Simulation summary

Ir<sub>2</sub>CoNiAl<sub>4</sub> (space group No. 123), neutral antisite Al on the Ni sublattice (Al<sub>Ni</sub>), 32-atom supercell by DFT (r2SCAN) -> average outward movement of the atoms coordinating the defect site 0.092 Å, maximum host-atom displacement 0.094 Å
Sr2Mg2Sb3 (space group P-1), neutral Sb vacancy (3-fold site), 28-atom cell by DFT (r2SCAN) -> average outward movement of the atoms coordinating the defect site -0.084 Å, maximum host-atom displacement 0.335 Å
Fr<sub>2</sub>WF<sub>6</sub> (space group No. 225), neutral Fr vacancy (V<sub>Fr</sub>), 36-atom supercell by DFT (r2SCAN) -> average outward movement of the atoms coordinating the defect site 0.104 Å, maximum host-atom displacement 0.109 Å
In<sub>7</sub>N<sub>6</sub>As (space group No. 1), neutral In vacancy (V<sub>In</sub>) (site 1 of 7), 28-atom supercell by DFT (r2SCAN) -> average outward movement of the atoms coordinating the defect site -0.296 Å, maximum host-atom displacement 2.226 Å